LuBiC3N6 (R3), -1% isotropic strain within the (0001) plane / HSE / unit-cell edge length a: 6.412 Å / cell parameter along the c axis: 15.03 Å / theoretical density: 4.692 g/cm³ / nearest-neighbor distance averaged over all atoms: 1.409 Å / d_min(N–first shell): 1.204 Å / longest N–neighbour distance in the first coordination sphere: 1.239 Å
Ag2InSbSe4 (C2) / HSE / unit-cell edge length a: 8.778 Å / b-axis length: 12.34 Å / cell parameter along the c axis: 6.208 Å / theoretical density: 5.361 g/cm³ / nearest-neighbor distance averaged over all atoms: 2.646 Å